DFT results

compound & space group & theory & result & expt. \\
\hline
MgCuGaSn3As6 & P2_1, no. 4 & DFT-r2SCAN & density ρ 5.14 g/cm^3; formation energy ΔEcp relative to the most competing phases 104 meV/atom; cohesive energy per atom 3.11 eV atom⁻¹; DOS at EF 0.14 per eV per atom & - \\
Na2Mg2Zr8Cd3N4 & P3m1 & DFT-r2SCAN & density ρ 5.50 g/cm^3; formation energy ΔEcp relative to the most competing phases 55 meV/atom; cohesive energy per atom 4.72 eV atom⁻¹; DOS at EF 0.36 per eV per atom & - \\
1T-NbTe2 & P-3m1 & rev-vdW-DF2 & density ρ 7.27 g/cm^3; formation energy ΔEcp relative to the most competing phases 41 meV/atom; DOS at EF 0.73 per eV per atom & NbTe2 (C2/m): density = 7.6 g/cm³ \\
TaO & Pm-3m & DFT-r2SCAN & density ρ 13.17 g/cm^3; formation energy ΔEcp relative to the most competing phases 23 meV/atom; cohesive energy per atom 7.56 eV atom⁻¹; DOS at EF 0.27 per eV per atom & - \\